First-principles data

DFT-HSE06 run on AlB2-type NbB2 (space group P6/mmm), +2.4% shear strain between [11-20] and [0001] finished: electronic DOS in a window of about ±0.2 eV centered on the Fermi energy = 0.279 states/eV per atom, average v_F = 9.858 10⁵ m/s, total energy per atom referenced to zero strain = 3.695 meV atom⁻¹, shearing stress (τ) = 5.729 GPa
DFT-PBEsol run on Si₇C (space group Amm2, orthorhombic) finished: electronic DOS in a window of about ±0.2 eV centered on the Fermi energy = 0.110 states/eV per atom
DFT-r2SCAN run on ZrNiSi4 (space group R-3m) finished: electronic DOS in a window of about ±0.2 eV centered on the Fermi energy = 0.261 states/eV per atom, Hill-averaged shear modulus G_H = 78.32 GPa, modulus of elasticity (Hill average) = 197.9 GPa, elastic stiffness constant C11 = 228.1 GPa, elastic stiffness constant C12 = 101.8 GPa, elastic stiffness constant C13 = 75.12 GPa
DFT (LDA) run on NaLaYAg (space group P4mm) finished: electronic DOS in a window of about ±0.2 eV centered on the Fermi energy = 0.967 states/eV per atom
WC run on calcium vanadium boride CaVB₄ (space group P6/mmm, hexagonal) finished: electronic DOS in a window of about ±0.2 eV centered on the Fermi energy = 0.395 states/eV per atom
DFT-HSE06 run on Ir-Pt compound IrPt (space group P4/nmm, tetragonal), using the FePt cell parameters (remark: doubtful: it relaxed to a cell whose proportions differ from the given one's by over 8%) finished: electronic DOS in a window of about ±0.2 eV centered on the Fermi energy = 0.930 states/eV per atom, average v_F = 4.378 10⁵ m/s
DFT-HSE06 run on strontium nickel germanide SrNi₂Ge₂ (space group I4/mmm, tetragonal) finished: electronic DOS in a window of about ±0.2 eV centered on the Fermi energy = 0.429 states/eV per atom
AM05 run on hafnium zirconium vanadium nitride Hf₂ZrVN₄ (space group P6̄m2, hexagonal), using the Hf₂ZrTiN₄ cell parameters finished: electronic DOS in a window of about ±0.2 eV centered on the Fermi energy = 0.589 states/eV per atom
DFT-PBEsol run on Ag-Cu-In compound Ag₂Cu₃In (space group P6̄2m, hexagonal) finished: electronic DOS in a window of about ±0.2 eV centered on the Fermi energy = 0.299 states/eV per atom, Hill-averaged shear modulus G_H = 35.61 GPa, modulus of elasticity (Hill average) = 97.67 GPa, elastic stiffness constant C11 = 171.9 GPa, elastic stiffness constant C12 = 121.9 GPa, elastic stiffness constant C13 = 85.18 GPa
DFT-HSE06 run on TaRh2B4 (space group Immm), +1.5% uniaxial strain along [001] finished: electronic DOS in a window of about ±0.2 eV centered on the Fermi energy = 0.175 states/eV per atom, total energy per atom referenced to zero strain = 3.096 meV atom⁻¹, uniaxial normal stress (compression negative) = 7.094 GPa
DFT-HSE06 run on Nb2VAu2 (space group I4/mmm) finished: electronic DOS in a window of about ±0.2 eV centered on the Fermi energy = 0.589 states/eV per atom
DFT-r2SCAN run on B2 CoAl (space group Pm3̄m, cubic) finished: electronic DOS in a window of about ±0.2 eV centered on the Fermi energy = 0.388 states/eV per atom, average v_F = 2.934 10⁵ m/s
DFT-r2SCAN run on Ti-Ir-Co compound TiIrCo₂ (space group P4/mmm, tetragonal) finished: electronic DOS in a window of about ±0.2 eV centered on the Fermi energy = 0.919 states/eV per atom, average v_F = 3.291 10⁵ m/s, direction-averaged Drude plasma frequency = 5.049 eV, free-carrier plasma energy in the ab plane = 4.770 eV, intraband plasma energy for polarisation parallel to the c axis = 5.566 eV, direction-averaged ρλ = 7.801 10⁻¹⁶ Ω m²
DFT (LDA) run on Ni6BSi2 (space group P-62m) finished: electronic DOS in a window of about ±0.2 eV centered on the Fermi energy = 0.455 states/eV per atom
HSE12s run on La-Rh-Ag compound La₂Rh₂Ag (space group P2/m, monoclinic) finished: electronic DOS in a window of about ±0.2 eV centered on the Fermi energy = 0.461 states/eV per atom
HISS run on mercury cadmium tin telluride HgCd₂Sn₂Te₅ (space group Imm2, orthorhombic) (remark: doubtful) finished: electronic DOS in a window of about ±0.2 eV centered on the Fermi energy = 0.194 states/eV per atom
DFT-PBEsol run on Sr-Cu-Ga-Sn compound SrCu₂GaSn (space group Imm2, orthorhombic) finished: electronic DOS in a window of about ±0.2 eV centered on the Fermi energy = 0.484 states/eV per atom, Hill-averaged shear modulus G_H = 31.31 GPa, modulus of elasticity (Hill average) = 81.75 GPa, ν (Hill average) = 0.305, longitudinal acoustic velocity (polycrystalline average) = 4.071 km s⁻¹, transverse acoustic velocity v_T in polycrystalline form = 2.155 km s⁻¹
DFT-HSE06 run on TaSi₃Ge₄ (space group Pm, monoclinic) (remark: doubtful: a missing or small moment may come from starting with too little spin, or none) finished: electronic DOS in a window of about ±0.2 eV centered on the Fermi energy = 0.458 states/eV per atom
DFT-PBEsol run on Pt-Pd compound Pt₅Pd (space group Cmmm, orthorhombic), +1.5% shear deformation between [001] and [100] finished: electronic DOS in a window of about ±0.2 eV centered on the Fermi energy = 1.768 states/eV per atom, total energy per atom referenced to zero strain = 0.854 meV atom⁻¹, shearing stress (τ) = 1.249 GPa
DFT-HSE06 run on Mg-Sc-Cu compound MgScCu₄ (space group F4̄3m, cubic), uniaxial [111] strain of +1% finished: electronic DOS in a window of about ±0.2 eV centered on the Fermi energy = 0.422 states/eV per atom, total energy per atom referenced to zero strain = 0.680 meV atom⁻¹, uniaxial normal stress (compression negative) = 1.491 GPa
LAK run on scandium titanium boride ScTi₂B₆ (space group P6/mmm, hexagonal) finished: electronic DOS in a window of about ±0.2 eV centered on the Fermi energy = 0.179 states/eV per atom
DFT-HSE06 run on Nb-Ru compound Nb₂Ru (space group I4/mcm, tetragonal) finished: electronic DOS in a window of about ±0.2 eV centered on the Fermi energy = 0.692 states/eV per atom
r2SCAN+rVV10 run on ZrTe2 (space group R-3m), +0.5% biaxial strain in the (0001) plane finished: electronic DOS in a window of about ±0.2 eV centered on the Fermi energy = 0.200 states/eV per atom, average v_F = 4.091 10⁵ m/s, total energy per atom referenced to zero strain = 0.400 meV atom⁻¹, average in-plane stress (σ_xx + σ_yy)/2 (tensile > 0) = 0.438 GPa
DFT-PBEsol run on Zn-Al compound Zn₂Al (space group C2/m, monoclinic), using the Au₂Al cell parameters finished: electronic DOS in a window of about ±0.2 eV centered on the Fermi energy = 0.334 states/eV per atom